Simulation summary

compound, space group, theory, DFT-PBE0 energy gap E_g [eV]
SnAs4O12, "Pbcn, orthorhombic", PBE0, 5.07